* wurtzite InN (space group P63mc), (11-20) surface, 3.5 Å film: PBE surface energy γ 1.05 J/m²
* NbMoB4 (space group P6/mmm), (11-20) surface, 7.7 Å film: SevenNet-l3i5 (machine-learned potential) surface energy γ 1.68 J/m²
* InAl₂N₂As(112̄0) slab (space group P3m1), 3.5 Å film: LDA (remark: doubtful: it includes the strain energy of another functional's geometry) surface energy γ 0.76 J/m²
* Ti₃Sn₂Sb₂(001) slab (space group C2/m), 10.7 Å film: SevenNet-l3i5 (machine-learned potential) surface energy γ 0.55 J/m²
* ThTl₃(111) slab (space group Pm3̄m), 8.2 Å film: r2SCAN+SOC (remark: doubtful: it includes the strain energy of another functional's geometry) surface energy γ 0.77 J/m²
* Ni2GaBi (space group Pmc21), (010) surface, 18.0 Å film: PBEsol surface energy γ 0.80 J/m²
* Ni₃Al₂Sb₂(010) slab (space group Cm), 5.9 Å film: PET-OMat-S (machine-learned potential) surface energy γ 1.10 J/m²
* hexagonal FeTe (space group P63/mmc), (11-20) surface, 4.0 Å film: PBEsol surface energy γ 0.66 J/m²
* C54 TiSi2 (space group Fddd), (001) surface, 8.5 Å film: PBEsol surface energy γ 2.14 J/m²
* yttrium orthovanadate(110) slab (space group I4₁/amd), 5.0 Å film: PBEsol surface energy γ 0.78 J/m²
* Fe₂CoNi(001) slab (space group Cmcm), 8.2 Å film: PBEsol (remark: doubtful: it includes the strain energy of another functional's geometry) surface energy γ 2.35 J/m²
* rock-salt SnSb (space group Fm-3m), (001) surface, 9.1 Å film: PBEsol surface energy γ 0.40 J/m²
* rutile molybdenum dioxide(100) slab (space group P4₂/mnm), 11.7 Å film: PBE (remark: doubtful) surface energy γ 1.18 J/m²
* HfZrNbN₃(112̄0) slab (space group P3m1), 4.8 Å film: PBEsol surface energy γ 2.82 J/m²
* InGaAsSb (space group Pmm2), (010) surface, 15.4 Å film: PET-OMAD-S (machine-learned potential) surface energy γ 0.48 J/m²
* RuCoAl(001) slab (space group Cmcm), 6.4 Å film: PET-OMat-S (machine-learned potential) surface energy γ 1.73 J/m²
* barium carbonate(001) slab (space group Pnma), 8.9 Å film: PET-OMat-S+D3(BJ) (machine-learned potential) surface energy γ 0.63 J/m²
* AlPb(100) slab (space group C2/m), 5.3 Å film: BLYP (remark: doubtful: it includes the strain energy of another functional's geometry) surface energy γ 0.08 J/m²
* AlH3 (space group Pnnm), (010) surface, 3.7 Å film: revPBE+D3(BJ) surface energy γ 0.71 J/m²
* lead(IV) sulfide(100) slab (space group I4/mcm), 12.1 Å film: PBE (remark: doubtful: it includes the strain energy of another functional's geometry) surface energy γ 0.31 J/m²
* Zn₂C(001) slab (space group P4₂/mnm), 4.9 Å film: PET-MAD-S 1.6 (machine-learned potential) surface energy γ 1.70 J/m²
* NbMnGe (space group P-62m), (10-10) surface, 5.5 Å film: MACE-MPA-0 (machine-learned potential) surface energy γ 2.00 J/m²
* SnGeO₄(010) slab (space group P2₁/c), 9.4 Å film: MACE-MPA-0 (machine-learned potential) surface energy γ 0.96 J/m²
* TiCrH(110) slab (space group Amm2), 6.2 Å film: PBEsol (remark: doubtful) surface energy γ 2.57 J/m²
* RuPd2NiGe2 (space group P-4m2), (001) surface, 19.5 Å film: PBE surface energy γ 1.16 J/m²
* PtSnS(001) slab (space group P2₁3), 12.2 Å film: MACE-MPA-0+D3(BJ) (machine-learned potential) surface energy γ 1.08 J/m²
* Ga₅As₄Sb(112̄0) slab (space group R3m), 8.1 Å film: r2SCAN (remark: doubtful: it includes the strain energy of another functional's geometry) surface energy γ 0.62 J/m²
* B2 NiAl (space group Pm-3m), (110) surface, 6.1 Å film: PW91 (remark: doubtful: it includes the strain energy of another functional's geometry) surface energy γ 1.54 J/m²
* PtNiAl₂(100) slab (space group Pmn2₁), 6.2 Å film: SevenNet-0 (machine-learned potential) surface energy γ 1.38 J/m²
* CoNiSi4 (space group R-3m), (11-20) surface, 5.7 Å film: LDA surface energy γ 1.98 J/m²
* GeSiCSn (space group P3m1), (11-20) surface, 3.7 Å film: PET-OMat-S (machine-learned potential) surface energy γ 0.72 J/m²
* Al₃Ag(111) slab (space group Pm3̄m), 11.6 Å film: PBE (remark: doubtful: it includes the strain energy of another functional's geometry) surface energy γ 0.58 J/m²